| compound | space group | case | method | remark | surface energy [J/m²] |
|---|---|---|---|---|---|
| Sc4Se3SCl4 | P21/m | (10-1) surface | r²SCAN+D4 | - | 0.2 |
| FeGa5 (001) surface | I4/mcm | - | r2SCAN | - | 1.0 |
| LiAuSc6I12 (11-20) surface | R-3 | - | r²SCAN+rVV10 | - | 0.2 |
| Na2Sr2(O2)3 (100) surface | I2_13 | - | r2SCAN | perhaps lowered by a distortion | 0.7 |
| TlTa2S4 (001) surface | P2_1/m | - | r2SCAN | - | 0.1 |
| Rb6Cr2Se7 (001) surface | C2 | - | r²SCAN+rVV10 | - | 0.2 |
| Ta4FeSi (001) surface | P4/mcc | - | r2SCAN | - | 2.8 |
| W9C4 (01-12) surface | R32 | - | r2SCAN | - | 3.1 |
| rubidium germanium trichloride (RbGeCl3) | Pna2_1 | (110) surface | r²SCAN+rVV10 | - | 0.1 |
| ordered W0.5Mo0.5O3 (11-20) surface | P3 | - | r²SCAN+U | - | 0.7 |
| (C16H17ONSe)(C16H17O2N) | P1 | (10-1) surface | r²SCAN+D4 | - | 0.1 |
| LaTa3O9 | P21/m | (102) surface | r2SCAN | - | 1.0 |